formula	symmetry	case	theory	remark	result
orthorhombic AlIn2PSb2	Imm2	-	LAK	-	calculated minimum direct band gap 0.798 eV
trigonal AlTlPAs	P3m1	-	HSE06+D3(BJ)	-	calculated E_gap 0.49 eV
hexagonal VNbN2	P-6m2	(11-20) surface plane, 4.3 Å thick layer	DFT-PBEsol	-	average nearest-neighbor distance 1.932 Å; geometric slab thickness excluding atomic radii 2.814 Å; minimum atomic pair distance r_min 1.884 Å
face-centered cubic Hf	-	-	DFT-PBE	-	unit-cell parameter a 4.487 Å
orthorhombic HInO2	Pmn2_1	-	DFT-PBEsol	-	ΔHf -1.51 eV/atom
trigonal In2PSb	P3m1	(11-20) surface plane, 4.4 Å thick layer	WC	-	ionisation energy 5.17 eV
ZrHfSeS5	-	nanosheet	SCAN	doubtful	electron affinity 4.72 eV
LiBeAs	P4/nmm	Sn substituting for As, 1 in 8	PET-OMat-S (machine-learned potential)	-	energy of substitution 1.92 eV